YScIn2AlN5 (space group Imm2)
functional: LDA
remark: doubtful
electron effective mass: 0.41 mₑ

BiSbSe₂Te (space group P2/m), isolated sheet, 2L
functional: PBE+D3(BJ)
electron effective mass: 0.09 mₑ

Pb₂HfTiO₆ (space group I4/m)
functional: PBE
remark: doubtful
electron effective mass: 0.92 mₑ

Mg₃CdZn₂O₆ (space group P3m1)
functional: PBEsol
electron effective mass: 0.29 mₑ

Pb₄CdSTe₄ (space group R3m)
functional: LDA
remark: doubtful
electron effective mass: 0.14 mₑ

Y2InGaAl2N6 (space group P1)
functional: PBE
electron effective mass: 0.37 mₑ

Bi₂Te₂Se (space group R3̄m), isolated sheet, 2L
functional: PBE
electron effective mass: 0.08 mₑ

Sn₃PtSe₄S₄ (space group C2/m)
functional: WC
remark: doubtful: the gap is so narrow that the bands may be inverted
electron effective mass: 0.48 mₑ

InGaS₂ (space group R3m)
functional: revPBE+D3(BJ)
electron effective mass: 0.17 mₑ

RbSn4P3O12 (space group F-43c)
functional: PBEsol
remark: doubtful: the result may have an error that comes from the set-up or the analysis
electron effective mass: 1.24 mₑ

4H-GaSe, isolated sheet, layer number N = 1
functional: r²SCAN+D3(BJ)
electron effective mass: 0.17 mₑ

Y₄O₄TeSe (space group Cmmm)
functional: LDA
remark: doubtful
electron effective mass: 2.87 mₑ